InGaZnO₄ in a low-density amorphous state at 5.53 g/cm³, O atom (bonded to 1 Ga and 3 Zn at 1.86 to 2.16 Å), non-defective cell, melt-quench realization 5 | r2SCAN with semicore states (remark: such values missed their lab check; a learned potential made the glass) | ¹⁷O C_Q: 3.80 MHz